Calculated properties

barium zirconium telluride (BaZr4Te8) (space group R-3m, rhombohedral) by r2SCAN+rVV10 → mean imaginary dielectric constant ε₂ due to interband transitions at wavelengths of 800 to 2500 nm 6.2
Zr2Ni2Pd intermetallic (space group P4/mbm, tetragonal) by r2SCAN meta-GGA → mean imaginary dielectric constant ε₂ due to interband transitions at wavelengths of 800 to 2500 nm 43
HfOs2 Laves phase by r2SCAN meta-GGA → mean imaginary dielectric constant ε₂ due to interband transitions at wavelengths of 800 to 2500 nm 67
SrAu3Bi3 intermetallic (space group P63/m, hexagonal) by r2SCAN+rVV10 → mean imaginary dielectric constant ε₂ due to interband transitions at wavelengths of 800 to 2500 nm 43
lanthanum magnesium gold silicide (La3Mg2Au2Si4) (space group Immm, orthorhombic) by r2SCAN meta-GGA → mean imaginary dielectric constant ε₂ due to interband transitions at wavelengths of 800 to 2500 nm 20
barium gallium nitride (Ba2GaN) (space group Pnma, orthorhombic) by r2SCAN+rVV10 → mean imaginary dielectric constant ε₂ due to interband transitions at wavelengths of 800 to 2500 nm 16
lanthanum ruthenium silicide (La2Ru5Si4) (space group Fmmm, orthorhombic) by r2SCAN meta-GGA → mean imaginary dielectric constant ε₂ due to interband transitions at wavelengths of 800 to 2500 nm 29
ZrNb6Sn6 (space group P6/mmm) by r2SCAN meta-GGA → mean imaginary dielectric constant ε₂ due to interband transitions at wavelengths of 800 to 2500 nm 39
hafnium titanium zinc nitride (Hf2TiZnN) (space group P4/mmm, tetragonal) by r2SCAN meta-GGA → mean imaginary dielectric constant ε₂ due to interband transitions at wavelengths of 800 to 2500 nm 24
NbV2Sn intermetallic (space group P4/mmm, tetragonal) by r2SCAN meta-GGA → mean imaginary dielectric constant ε₂ due to interband transitions at wavelengths of 800 to 2500 nm 29
titanium niobium platinum nitride (Ti2NbPtN) (space group P4/mmm, tetragonal) by r2SCAN meta-GGA → mean imaginary dielectric constant ε₂ due to interband transitions at wavelengths of 800 to 2500 nm 37
Ca2MgRh3 intermetallic (space group P63/mmc, hexagonal) by r2SCAN meta-GGA → mean imaginary dielectric constant ε₂ due to interband transitions at wavelengths of 800 to 2500 nm 34